According to PBEsol on r2SCAN+rVV10 geometries, perovskite PbTiO3 ((001) film at +1% biaxial strain, space group Amm2, pseudocubic axes a ≤ b) (remark: not checked against measurements) has an a-axis Born effective charge averaged over the Pb atoms of 3.70 e, an avg. Pb Born effective charge (BEC, bb component) of 3.70 e, an average dynamical effective charge of lead in the c direction of 3.78 e, an a-axis Born effective charge averaged over the Ti atoms of 5.69 e, an avg. Ti Born effective charge (BEC, bb component) of 5.69 e and an average dynamical effective charge of titanium in the c direction of 6.37 e. At the PBEsol on r2SCAN+rVV10 geometries level, PbSnO3 perovskite (fully relaxed, R3c, pseudocubic setting, a ≤ b ≤ c) (remark: not checked against measurements) shows an a-axis Born effective charge averaged over the Pb atoms of 3.60 e, an avg. Pb Born effective charge (BEC, bb component) of 3.60 e, an average dynamical effective charge of lead in the c direction of 3.60 e, an a-axis Born effective charge averaged over the Sn atoms of 4.46 e, an avg. Sn Born effective charge (BEC, bb component) of 4.46 e and an average dynamical effective charge of tin in the c direction of 4.46 e. At the PBEsol on r2SCAN+rVV10 geometries level, Pb/Ta co-substituted rutile TiO2 (1 Pb and 2 Ta per 8 f.u., each replacing one Ti) (energetically most favorable arrangement found, stress-free monoclinic cell (Cm), referred to ideal rutile axes with a ≤ b) (remark: not checked against measurements) shows an a-axis Born effective charge averaged over the Pb atoms of 3.35 e, an avg. Pb Born effective charge (BEC, bb component) of 3.35 e, an average dynamical effective charge of lead in the c direction of 4.57 e, an a-axis Born effective charge averaged over the O atoms of -2.62 e, an avg. O Born effective charge (BEC, bb component) of -2.62 e and an average dynamical effective charge of oxygen in the c direction of -3.24 e.